Computed values

crystal	space group	functional	result
Ba₂AgSbO₆	I4/m, no. 87	DFT-PBEsol	shear modulus (Hill average) 38.59 GPa; Young's modulus (Hill average) 103.7 GPa; elastic constant C11 206.6 GPa; elastic constant C12 88.48 GPa; elastic constant C13 81.98 GPa
BaPtGaSn₂	I4mm, no. 107	PET-MAD-S 1.6 (machine-learned potential)	shear modulus (Hill average) 33.45 GPa; Young's modulus (Hill average) 85.72 GPa; elastic constant C11 106.2 GPa; elastic constant C12 34.24 GPa; elastic constant C13 49.59 GPa; elastic constant C33 111.4 GPa
Hf₈Si	I4/mmm, no. 139	PET-OMat-S (machine-learned potential)	shear modulus (Hill average) 52.45 GPa; Young's modulus (Hill average) 134.9 GPa; elastic constant C11 171.6 GPa; elastic constant C12 63.85 GPa; elastic constant C13 80.34 GPa; elastic constant C33 152.7 GPa
Co₄Pd₃Pt	Cm, no. 8	PET-OMat-S (machine-learned potential)	shear modulus (Hill average) 63.37 GPa; Young's modulus (Hill average) 169.5 GPa; highest zone-centre vibration of the computed cell 254.6 cm⁻¹; Poisson's ratio (Hill average) 0.337; longitudinal speed of sound in a polycrystal 4.707 km/s; transverse speed of sound in a polycrystal 2.332 km/s